We ran r2SCAN on ZrSi2 on top of Si(110), with segregated Pt and found that its interface energy is 0.60 J/m².
When NbIr3 on top of CdSe(000-1) is calculated with r2SCAN, the interface energy is 1.62 J/m².
When HfC on top of InGaAs2(110) is calculated with r2SCAN, the interface energy is 0.66 J/m².
When ZrB12 on top of 3C-SiC(001) is calculated with r2SCAN, the interface energy is 1.60 J/m².
We ran r2SCAN on Mo3Ga on diamond(001) and found that its interface energy is 4.30 J/m².
We ran r2SCAN on Co2Si on top of AlGaSb2(110) and found that its interface energy is 1.19 J/m².
We ran r2SCAN on VPt2 on top of AlN(0001) and found that its interface energy is 2.06 J/m².
We ran r2SCAN on RhPb on top of 4H-SiC(0001) and found that its interface energy is 0.88 J/m².
We ran r2SCAN on HfC on top of Si(111) and found that its interface energy is 1.00 J/m².
We ran r2SCAN on Pt3Zn on top of 6H-SiC(000-1) and found that its interface energy is -0.61 J/m².
When ErAu2 on top of AlGaN2(0001) is calculated with r2SCAN, the interface energy is 1.15 J/m².
When Er on Cd2SeTe(110) is calculated with r2SCAN, the interface energy is -2.83 J/m².
When Sm on top of ZnTe(110) is calculated with r2SCAN, the interface energy is -1.90 J/m².
We ran r2SCAN on Ru on top of ZnSe(001) and found that its interface energy is 1.74 J/m².
We ran r2SCAN on VSn2 on top of SiGe(001) and found that its interface energy is 0.83 J/m².
We ran r2SCAN on NiSi2 on top of Si(111), with segregated Zn and found that its interface energy is 0.37 J/m².